Computed values

[r2SCAN+rVV10] V2FePt6 [P-62m] (remark: not the ground state; doubtful: it includes the strain energy of another functional's geometry): formation energy per atom = -0.4 eV/atom
[PET-OMat-S (machine-learned potential)] BaRh2Zn [R-3m]: formation energy per atom = -0.3 eV/atom